crystal, case, method, remark, Arrhenius Ea of the reaction from the adsorbed state at 250 °C [eV], log10 of the rate constant from the adsorbed state in s⁻¹ at 250 °C, base-10 logarithm of the reverse rate coefficient in s⁻¹ at 250 °C, log10 of the reactive uptake coefficient at 250 °C
amorphous HfO2 with 6.7 OH per nm², "reaction O-H* + HfCl4 → O-HfCl3* + HCl at a full inhibitor layer of imidazole (bound by imidazole + OH* → C3H3N2* + H2O; 3.3 per nm²), 1.19 nm² cell, gas at 10 Pa", transition-state theory on rev-vdW-DF2//r2SCAN+rVV10, not checked against measurements; an unconfirmed saddle; one patch of a glass that a learned potential made; with estimated vibrations, 1.27, 0.9, 9.0, -0.1